First-principles data

r2SCAN gives PdSc3O (No. 221) (remark: the magnetic order is undecided) a magnetic moment of 0.27 μB/atom.
r2SCAN predicts that Ni4As5 (No. 187) has a magnetic moment of 0.00 μB/atom.
r2SCAN predicts that Zr3PtPb4O12 (No. 161) has a magnetic moment of 0.00 μB/atom.
r²SCAN+rVV10 predicts that orthorhombic BiSbSe3 (Pnma) has a magnetic moment of 0.00 μB/atom.